Fm-3m NaCl(100) on R-3 CaSnO3(0001) was studied in r2SCAN+rVV10, where its work of interfacial separation equals 0.488 J/m^2, its minimum atom–atom distance between film and substrate equals 2.28 Å and its interface dipole barrier equals 1.79 eV. Within r2SCAN+rVV10, ScGe(001)/Sb2TeSe2(0001) (remark: this method failed a lab check: work of separation) is found to have a work of interfacial separation of 0.767 J/m^2. ZrC(100)/Pa(110) was studied in r2SCAN+rVV10, where its work of interfacial separation equals 2.44 J/m^2, its minimum atom–atom distance between film and substrate equals 2.55 Å and its contact potential difference Φ(film) − Φ(substrate) equals 0.361 eV. Within r2SCAN+rVV10, YGe(001)/B6P(01-12) (remark: this method failed a lab check: work of separation) is found to have a work of interfacial separation of 2.25 J/m^2. V3B2(100)/tetragonal GeO2(100), lattice match 3 was studied in r2SCAN+rVV10 (remark: this method failed a lab check: work of separation), where its work of interfacial separation equals 4.05 J/m^2. Within r2SCAN+rVV10, Zr3Te(110)/NaCl(100) (remark: this method failed a lab check: work of separation) is found to have a work of interfacial separation of 0.703 J/m^2. CrB4(100)/FeCo(110) was studied in r2SCAN+rVV10, where its work of interfacial separation equals 5.07 J/m^2, its minimum atom–atom distance between film and substrate equals 1.94 Å and its contact potential difference Φ(film) − Φ(substrate) equals -0.228 eV. RbCl(100)/BiGaO3(100) was studied in r2SCAN+rVV10, where its work of interfacial separation equals 0.372 J/m^2, its minimum atom–atom distance between film and substrate equals 2.74 Å and its interface dipole barrier equals 0.00643 eV.